Within rVV10, Ca2SnGeCl8 in P-1 (remark: doubtful: the cell and its end members may not have kept one structure) is found to have a mixing enthalpy with respect to C2/m CaSnCl4 and C2/m CaGeCl4 of 2.620 meV per atom.